Calculated properties

DFT-r2SCAN predicts that ZrTi3Mn3Fe3Si2 (space group P3m1) has a density of 6.33 g/cm³, a cohesive energy of 4.81 eV/atom and a states at Fermi level of 0.408 per eV per atom.

r²SCAN+rVV10 gives MgIrAs2Se6 (space group Pbca) a density of 6.53 g/cm³, an energy above competing phases of 101 meV/atom and a cohesive energy of 3.60 eV/atom.

r²SCAN+rVV10 gives Ag2CoGe2Te5 (space group Pc) a density of 7.16 g/cm³, an energy above competing phases of 51 meV/atom, a cohesive energy of 3.26 eV/atom and a states at Fermi level of 0.08 per eV per atom.

r²SCAN+rVV10 predicts that ZnBeTe2 (space group Cmmm) has a density of 5.17 g/cm³, an energy above competing phases of 83 meV/atom and a cohesive energy of 3.06 eV/atom.

DFT-r2SCAN gives Ba3Sn4Ge2 (space group P3m1) a density of 5.72 g/cm³, an energy above competing phases of 18 meV/atom, a cohesive energy of 3.65 eV/atom and a states at Fermi level of 0.03 per eV per atom.

r²SCAN+U+rVV10 gives FeWBr3Cl3 (space group Cc) a density of 4.56 g/cm³ and an energy above competing phases of -1 meV/atom.

r²SCAN+rVV10 gives NbSbSe4 (space group P4_122) a density of 5.56 g/cm³, an energy above competing phases of 51 meV/atom, a cohesive energy of 3.98 eV/atom and a states at Fermi level of 0.14 per eV per atom.

DFT-r2SCAN predicts that NbCr3C3 (space group R3m) has a density of 6.39 g/cm³, an energy above competing phases of 35 meV/atom, a cohesive energy of 5.83 eV/atom and a states at Fermi level of 0.32 per eV per atom.

DFT-r2SCAN gives SrHf2CoP4 (space group P6_3mc) a density of 6.76 g/cm³, an energy above competing phases of 95 meV/atom, a cohesive energy of 5.20 eV/atom and a states at Fermi level of 0.33 per eV per atom.

r²SCAN+rVV10 predicts that TaMoSe4 (space group P-1) has a density of 7.37 g/cm³, a cohesive energy of 4.98 eV/atom and a states at Fermi level of 0.134 per eV per atom.

DFT-r2SCAN gives DyZr3N2 (space group C2/c) a density of 7.58 g/cm³, an energy above competing phases of 109 meV/atom and a states at Fermi level of 0.63 per eV per atom.

DFT-r2SCAN gives FeSn2Ge (space group Cmcm) a density of 7.09 g/cm³, an energy above competing phases of 340 meV/atom, a cohesive energy of 3.45 eV/atom and a states at Fermi level of 0.47 per eV per atom.

DFT-r2SCAN predicts that RhOF (space group P21/c) has a density of 6.87 g/cm³ and a cohesive energy of 4.31 eV/atom.

DFT-r2SCAN gives Mn3CoRu4 (space group P-3m1) a density of 9.84 g/cm³, an energy above competing phases of 165 meV/atom, a cohesive energy of 4.90 eV/atom and a states at Fermi level of 0.87 per eV per atom.

DFT-r2SCAN gives Ba2CrNb4O9 (space group Pmmm) a density of 6.75 g/cm³, an energy above competing phases of 23 meV/atom, a cohesive energy of 6.44 eV/atom and a states at Fermi level of 0.17 per eV per atom.

DFT-r2SCAN gives Ca3Ag4Si3 (space group Cmcm) a density of 5.22 g/cm³, an energy above competing phases of 33 meV/atom, a cohesive energy of 3.54 eV/atom and a states at Fermi level of 0.28 per eV per atom.

r²SCAN+rVV10 gives Zn5CN2 (space group P-4m2) a density of 5.59 g/cm³, an energy above competing phases of 42 meV/atom, a cohesive energy of 3.26 eV/atom and a states at Fermi level of 0.12 per eV per atom.

DFT-r2SCAN gives Hg3Cd4Te6I2 (space group Cm) a density of 6.23 g/cm³, an energy above competing phases of 26 meV/atom and a cohesive energy of 1.88 eV/atom.

DFT-r2SCAN gives AlSi3N5 (space group P21/m) a density of 3.13 g/cm³, an energy above competing phases of 55 meV/atom and a cohesive energy of 5.92 eV/atom.

DFT-r2SCAN gives HfNbMn3Zn (space group P6_3mc) a density of 8.94 g/cm³, an energy above competing phases of 37 meV/atom, a cohesive energy of 4.12 eV/atom and a states at Fermi level of 0.74 per eV per atom.

r²SCAN+rVV10 predicts that HfMoO5 (space group P4/nmm) has a density of 5.12 g/cm³, an energy above competing phases of 286 meV/atom and a cohesive energy of 6.42 eV/atom.

DFT-r2SCAN predicts that Cu3TaO4 (space group C2/c) has a density of 7.02 g/cm³, an energy above competing phases of 127 meV/atom and a cohesive energy of 5.39 eV/atom.

DFT-PBEsol predicts that NbMnBe2 (space group R-3m) has a density of 6.17 g/cm³ and a states at Fermi level of 0.56 per eV per atom.

DFT-r2SCAN predicts that ThHf2Fe9 (space group P6_3/mmc) has a density of 10.21 g/cm³, an energy above competing phases of 5 meV/atom, a cohesive energy of 5.18 eV/atom and a states at Fermi level of 0.59 per eV per atom.